First-principles data

When the (111) surface of RuGa2 (Fddd) (ending in Ga over Ga and Ru) is calculated with DFT-r2SCAN, the mean of the two principal surface stresses (tension positive) is 3.2 N/m.
When the cubic Laves phase TaCr2 (110) surface (top layer a half-occupied layer of Cr, then TaCr) is calculated with DFT-r2SCAN, the mean of the two principal surface stresses (tension positive) is 3.9 N/m.
We ran r2SCAN+rVV10 on the (001) surface of bismuth disulfide (BiS2) (C2/m) (top layer S, then S and Bi) and found that its mean of the two principal surface stresses (tension positive) is 0.1 N/m.
We ran DFT-r2SCAN on the Co1 Mn1 P1 (100) surface (Pnma) (top layer Mn, then Co) and found that its mean of the two principal surface stresses (tension positive) is -2.6 N/m.
We ran DFT-r2SCAN on the As1 Sc4 Se4 (101) surface (I4/m) (top layer Se, then Sc) and found that its mean of the two principal surface stresses (tension positive) is 0.0 N/m.
When the (100) surface of L10 CoPt (P4/mmm) (ending in half a plane of Co over Pt) is calculated with DFT-r2SCAN, the mean of the two principal surface stresses (tension positive) is 1.5 N/m.
We ran r2SCAN+rVV10 on the Cr1 Nb1 Se5 (101) surface (P2_1/m) (top layer Se, then Se, Se and Se) and found that its mean of the two principal surface stresses (tension positive) is 0.8 N/m.
We ran DFT-r2SCAN on the Gd1 K1 O3 Pd1 (100) surface (C2/m) (top layer O, then GdO) and found that its mean of the two principal surface stresses (tension positive) is 1.6 N/m.